First-principles data

the sublimation 1/2 Ga2(C12H27O4Si)2(Me)4(s) → GaC14H33O4Si(g) (C12H27O4Si has SMILES CC(C)(C)O[Si]([O-])(OC(C)(C)C)OC(C)(C)C) (molecular crystal, space group Pnn2, 2 formula units per primitive cell, hypothetical packing copied from the Al analogue) was studied in r2SCAN-D4//rev-vdW-DF2 (remark: the same calculation in rev-vdW-DF2 missed its lab check on differences between like compounds), where its static energy of sublimation ΔE_sub, phonons and molecular vibrations excluded equals 148.0 kJ mol⁻¹ and its ΔH_sub(298 K) estimated as ΔE_static − 2RT equals 143.0 kJ mol⁻¹. the sublimation 1/2 Al2(C6H14NO)2(tBu)4(s) → AlC14H32NO(g) (C6H14NO has SMILES CC(C)(C)NCC[O-]) (molecular crystal, SG P21/c, 2 f.u./primitive cell, hypothetical packing modeled on the Ga analog) was studied in r2SCAN-D4//rev-vdW-DF2 (remark: the same calculation in rev-vdW-DF2 missed its lab check on differences between like compounds), where its static energy of sublimation ΔE_sub, phonons and molecular vibrations excluded equals 105.2 kJ mol⁻¹ and its ΔH_sub(298 K) estimated as ΔE_static − 2RT equals 100.3 kJ mol⁻¹. the sublimation Al2(C7H16NO)2(tBu)4(s) → Al2(C7H16NO)2(tBu)4(g) (C7H16NO has SMILES CC(C)(C)NCCC[O-]) (ordered model of a disordered molecular solid, space group C2/c, 4 formula units in the primitive cell, assumed isostructural with the gallium analog) was studied in PBE0-D4//rev-vdW-DF2 (remark: the same calculation in rev-vdW-DF2 missed its lab check on differences between like compounds), where its static energy of sublimation ΔE_sub, phonons and molecular vibrations excluded equals 146.9 kJ mol⁻¹, its ΔH_sub(298 K) estimated as ΔE_static − 2RT equals 142.0 kJ mol⁻¹ and its D4 dispersion correction to the static sublimation energy equals 176.6 kJ mol⁻¹. Within r2SCAN+rVV10//rev-vdW-DF2, solid C4HF10Sb (SMILES FC(F)(F)[C](F)(F)[SbH][C](F)(F)C(F)(F)F) (molecular crystal, SG P21/c, 4 f.u./primitive cell, disordered structure treated as ordered) (remark: the same calculation in rev-vdW-DF2 missed its lab check on differences between like compounds) is found to have a static energy of sublimation ΔE_sub, phonons and molecular vibrations excluded of 75.0 kJ mol⁻¹ and an enthalpy change on sublimation at 298 K of 70.3 kJ mol⁻¹. Within r2SCAN-D4//rev-vdW-DF2, solid Ni(thd)2(phen) (molecular crystal, SG P-1, 2 f.u./primitive cell, disordered structure treated as ordered) (remark: the same calculation in rev-vdW-DF2 missed its lab check on differences between like compounds) is found to have a static energy of sublimation ΔE_sub, phonons and molecular vibrations excluded of 169.3 kJ mol⁻¹, a ΔH_sub(298 K) estimated as ΔE_static − 2RT of 164.4 kJ mol⁻¹ and a D4 dispersion correction to the static sublimation energy of 120.4 kJ mol⁻¹. Within r2SCAN+rVV10//rev-vdW-DF2, solid Fe(C17H29)(C7H19Si2) (C17H29 has SMILES CC(C)(C)c1cc(C(C)(C)C)[c-](C(C)(C)C)c1, C7H19Si2 has SMILES C[Si](C)(C)[CH-][Si](C)(C)C) (molecular crystal, space group P21/c, Z = 4 in the primitive cell) (remark: the same calculation in rev-vdW-DF2 missed its lab check on differences between like compounds) is found to have a static energy of sublimation ΔE_sub, phonons and molecular vibrations excluded of 143.0 kJ mol⁻¹ and a ΔH_sub(298 K) estimated as ΔE_static − 2RT of 138.1 kJ mol⁻¹. solid Cr(C13H14)(CO)3 (C13H14 has SMILES C=CCC1C(C)=Cc2ccccc21) (molecular crystal, space group P21/c, Z = 4 in the primitive cell) was studied in rev-vdW-DF2 (remark: this method missed its lab check on differences between like compounds; this functional's sublimation energies depend on the pseudopotentials), where its static energy of sublimation ΔE_sub, phonons and molecular vibrations excluded equals 129.2 kJ mol⁻¹, its ΔH_sub(298 K) estimated as ΔE_static − 2RT equals 124.3 kJ mol⁻¹, its E_coh (relative to isolated molecules at the in-crystal geometry) equals 132.8 kJ mol⁻¹ and its energy of the gas-phase optimised molecule relative to the isolated molecule in its crystal conformation equals -3.6 kJ mol⁻¹. Within r2SCAN-D4//rev-vdW-DF2, solid Fe(C5H3BrI)(C5H5) (C5H3BrI has SMILES Brc1c[cH-]cc1I) (molecular crystal, space group P212121, 4 formula units per primitive cell) (remark: the same calculation in rev-vdW-DF2 missed its lab check on differences between like compounds) is found to have a static energy of sublimation ΔE_sub, phonons and molecular vibrations excluded of 87.3 kJ mol⁻¹, an enthalpy change on sublimation at 298 K of 83.0 kJ mol⁻¹ and a D4 dispersion correction to the static sublimation energy of 55.3 kJ mol⁻¹. Within PBE0-D4//rev-vdW-DF2, solid Os(C11H18)(cod) (C11H18 has SMILES C=C(CC(C)=C([CH2-])C)[C-](C)C) (molecular crystal, SG P21/c, 4 f.u./primitive cell, hypothetical packing modeled on the Ru analog) (remark: the same calculation in rev-vdW-DF2 missed its lab check on differences between like compounds) is found to have a static energy of sublimation ΔE_sub, phonons and molecular vibrations excluded of 104.5 kJ mol⁻¹, a ΔH_sub(298 K) estimated as ΔE_static − 2RT of 99.5 kJ mol⁻¹ and a D4 dispersion correction to the static sublimation energy of 121.6 kJ mol⁻¹. solid Hf(C7H13N2)2(NEt2)2 (C7H13N2 has SMILES CN=C(C)C=C(C)[N-]C) (molecular crystal, SG P21/c, 4 f.u./primitive cell, hypothetical packing modeled on the Zr analog) was studied in rev-vdW-DF2 (remark: this method missed its lab check on differences between like compounds; this functional's sublimation energies depend on the pseudopotentials), where its static energy of sublimation ΔE_sub, phonons and molecular vibrations excluded equals 149.5 kJ mol⁻¹, its ΔH_sub(298 K) estimated as ΔE_static − 2RT equals 144.6 kJ mol⁻¹, its E_coh (relative to isolated molecules at the in-crystal geometry) equals 154.5 kJ mol⁻¹ and its energy of the gas-phase optimised molecule relative to the isolated molecule in its crystal conformation equals -5.0 kJ mol⁻¹. Within PBE0-D4//rev-vdW-DF2, the sublimation 1/2 Ti2(dmae)4(C2H4O2)2(s) → TiC10H24N2O4(g) (C2H4O2 has SMILES [O-]CC[O-]) (molecular crystal, space group P-1, 1 formula unit per primitive cell) (remark: the same calculation in rev-vdW-DF2 missed its lab check on differences between like compounds) is found to have a static energy of sublimation ΔE_sub, phonons and molecular vibrations excluded of 122.9 kJ mol⁻¹ and an enthalpy change on sublimation at 298 K of 119.1 kJ mol⁻¹. solid Y(C12H19N2)3 (C12H19N2 has SMILES CC(C)N=C(C#CC1CC1)[N-]C(C)C) (ordered model of a disordered molecular solid, space group P-1, 2 formula units in the primitive cell, assumed isostructural with the holmium analog) was studied in PBE0-D4//rev-vdW-DF2 (remark: the same calculation in rev-vdW-DF2 missed its lab check on differences between like compounds), where its static energy of sublimation ΔE_sub, phonons and molecular vibrations excluded equals 165.7 kJ mol⁻¹, its ΔH_sub(298 K) estimated as ΔE_static − 2RT equals 160.8 kJ mol⁻¹ and its D4 dispersion correction to the static sublimation energy equals 204.6 kJ mol⁻¹. solid Cr(C6H9)(C5H5)(CO)2 (C6H9 has SMILES C1=CCCC[CH-]1) (molecular crystal, space group P21/c, Z = 4 in the primitive cell) was studied in r2SCAN-D4//rev-vdW-DF2 (remark: the same calculation in rev-vdW-DF2 missed its lab check on differences between like compounds), where its static energy of sublimation ΔE_sub, phonons and molecular vibrations excluded equals 95.1 kJ mol⁻¹, its enthalpy change on sublimation at 298 K equals 89.9 kJ mol⁻¹ and its D4 dispersion correction to the static sublimation energy equals 59.2 kJ mol⁻¹. solid Al(C9H16NO2)3 (C9H16NO2 has SMILES CCOCCN=C(C)C=C(C)[O-]) (molecular crystal, space group P21/c, 4 formula units per primitive cell, hypothetical packing copied from the Ga analogue) was studied in r2SCAN+rVV10//rev-vdW-DF2 (remark: the same calculation in rev-vdW-DF2 missed its lab check on differences between like compounds), where its static energy of sublimation ΔE_sub, phonons and molecular vibrations excluded equals 177.5 kJ mol⁻¹ and its ΔH_sub(298 K) estimated as ΔE_static − 2RT equals 172.6 kJ mol⁻¹. Within r2SCAN-D4//rev-vdW-DF2, the sublimation 1/2 Ga2(C4H11OSi)2(CH2SiMe3)4(s) → GaC12H33OSi3(g) (C4H11OSi has SMILES C[Si](C)(C)C[O-], CH2SiMe3 has SMILES C[Si](C)(C)[CH2-]) (molecular crystal, space group P-1, 2 formula units per primitive cell) (remark: the same calculation in rev-vdW-DF2 missed its lab check on differences between like compounds) is found to have a static energy of sublimation ΔE_sub, phonons and molecular vibrations excluded of 169.3 kJ mol⁻¹ and an enthalpy change on sublimation at 298 K of 164.2 kJ mol⁻¹. solid Zr(CH2tBu)(C5H5)2(Me) (CH2tBu has SMILES CC(C)(C)[CH2-]) (crystalline molecular solid, Pbca phase, Z = 8 per primitive cell) was studied in PBE0-D4//rev-vdW-DF2 (remark: the same calculation in rev-vdW-DF2 missed its lab check on differences between like compounds), where its static energy of sublimation ΔE_sub, phonons and molecular vibrations excluded equals 95.6 kJ mol⁻¹, its ΔH_sub(298 K) estimated as ΔE_static − 2RT equals 90.7 kJ mol⁻¹ and its D4 dispersion correction to the static sublimation energy equals 103.7 kJ mol⁻¹. solid Pd(C11H21N2)2 (C11H21N2 has SMILES CC(=CC(C)=NC(C)C)[N-]C(C)C) (molecular crystal, space group P-1, Z = 2 in the primitive cell) was studied in rev-vdW-DF2 (remark: this method missed its lab check on differences between like compounds; this functional's sublimation energies depend on the pseudopotentials), where its static energy of sublimation ΔE_sub, phonons and molecular vibrations excluded equals 141.2 kJ mol⁻¹, its ΔH_sub(298 K) estimated as ΔE_static − 2RT equals 136.2 kJ mol⁻¹, its E_coh (relative to isolated molecules at the in-crystal geometry) equals 144.6 kJ mol⁻¹ and its energy of the gas-phase optimised molecule relative to the isolated molecule in its crystal conformation equals -3.4 kJ mol⁻¹. Within PBE0-D4//rev-vdW-DF2, solid Hf(C9H16NO2)2(NEt2)2 (C9H16NO2 has SMILES COCCCN=C(C)C=C(C)[O-]) (molecular crystal, SG C2/c, 2 f.u./primitive cell, hypothetical packing modeled on the Zr analog) (remark: the same calculation in rev-vdW-DF2 missed its lab check on differences between like compounds) is found to have a static energy of sublimation ΔE_sub, phonons and molecular vibrations excluded of 129.9 kJ mol⁻¹, a ΔH_sub(298 K) estimated as ΔE_static − 2RT of 124.9 kJ mol⁻¹ and a D4 dispersion correction to the static sublimation energy of 157.3 kJ mol⁻¹. the sublimation In2(CH2SiMe3)4(dmae)2(s) → In2(CH2SiMe3)4(dmae)2(g) (CH2SiMe3 has SMILES C[Si](C)(C)[CH2-]) (molecular crystal, space group C2/c, Z = 2 in the primitive cell) was studied in rev-vdW-DF2 (remark: this method missed its lab check on differences between like compounds; this functional's sublimation energies depend on the pseudopotentials), where its static energy of sublimation ΔE_sub, phonons and molecular vibrations excluded equals 167.6 kJ mol⁻¹, its ΔH_sub(298 K) estimated as ΔE_static − 2RT equals 162.6 kJ mol⁻¹, its E_coh (relative to isolated molecules at the in-crystal geometry) equals 174.8 kJ mol⁻¹ and its energy of the gas-phase optimised molecule relative to the isolated molecule in its crystal conformation equals -7.3 kJ mol⁻¹. Within rev-vdW-DF2, solid Tb(thd)3(C7H10N2) (C7H10N2 has SMILES CN(C)c1ccncc1) (molecular crystal, P21, Z = 2 (primitive cell)) (remark: this method missed its lab check on differences between like compounds; this functional's sublimation energies depend on the pseudopotentials) is found to have a static energy of sublimation ΔE_sub, phonons and molecular vibrations excluded of 218.5 kJ mol⁻¹, a ΔH_sub(298 K) estimated as ΔE_static − 2RT of 213.5 kJ mol⁻¹, an E_coh (relative to isolated molecules at the in-crystal geometry) of 239.9 kJ mol⁻¹ and an energy of the gas-phase optimised molecule relative to the isolated molecule in its crystal conformation of -21.5 kJ mol⁻¹. Within r2SCAN+rVV10//rev-vdW-DF2, OsOF5 in the solid state (molecular crystal, space group Pna2₁ (C₂ᵥ⁹, No. 33), Z = 4) (remark: the same calculation in rev-vdW-DF2 missed its lab check on differences between like compounds) is found to have a static energy of sublimation ΔE_sub, phonons and molecular vibrations excluded of 64.5 kJ mol⁻¹ and an enthalpy change on sublimation at 298 K of 59.4 kJ mol⁻¹. solid Mo(iPr-guan)(NtBu)2Cl (molecular crystal, SG C2/c, 4 f.u./primitive cell, hypothetical packing modeled on the W analog) was studied in r2SCAN+rVV10//rev-vdW-DF2 (remark: the same calculation in rev-vdW-DF2 missed its lab check on differences between like compounds), where its static energy of sublimation ΔE_sub, phonons and molecular vibrations excluded equals 136.9 kJ mol⁻¹ and its ΔH_sub(298 K) estimated as ΔE_static − 2RT equals 131.9 kJ mol⁻¹. solid C8H24B2N2 (SMILES CC(C)(C)[NH+]1[BH2-][NH+](C(C)(C)C)[BH2-]1) (crystalline molecular solid, Pbca phase, Z = 4 per primitive cell) was studied in r2SCAN+rVV10//rev-vdW-DF2 (remark: the same calculation in rev-vdW-DF2 missed its lab check on differences between like compounds), where its static energy of sublimation ΔE_sub, phonons and molecular vibrations excluded equals 97.3 kJ mol⁻¹ and its enthalpy change on sublimation at 298 K equals 93.2 kJ mol⁻¹. Within r2SCAN-D4//rev-vdW-DF2, solid W(C5H5)(allyl)(CO)2 (ordered model of a disordered molecular solid, space group P21/c, 8 formula units in the primitive cell, assumed isostructural with the chromium analog) (remark: the same calculation in rev-vdW-DF2 missed its lab check on differences between like compounds) is found to have a static energy of sublimation ΔE_sub, phonons and molecular vibrations excluded of 93.1 kJ mol⁻¹, a ΔH_sub(298 K) estimated as ΔE_static − 2RT of 88.2 kJ mol⁻¹ and a D4 dispersion correction to the static sublimation energy of 51.2 kJ mol⁻¹.